O vacancy with added Cl near the Al$_{2}$O$_{3}$/As-terminated In$_{0.5}$Ga$_{0.5}$As(001) interface, 1.0 Å into the amorphous Al2O3 from interface 1, the upper As-terminated (001) face of In0.5Ga0.5As against Al2O3 by r²SCAN (remark: one site in one model; includes a wider rearrangement of the stack; not checked against measurements) → binding energy E$_{b}$ referenced to an isolated Cl atom, positive for a bound state, with the defect charge unchanged at 0 1.87 eV, Cl BE w.r.t. isolated atom (Fermi level at In$_{0.5}$Ga$_{0.5}$As VB maximum, positive = bound) 2.49 eV, binding energy relative to an isolated Cl atom with the Fermi level at midgap of In$_{0.5}$Ga$_{0.5}$As (positive = bound) 2.40 eV, BE w.r.t. free Cl atom (positive = bound, E$_{F}$ at In$_{0.5}$Ga$_{0.5}$As CB edge) 2.30 eV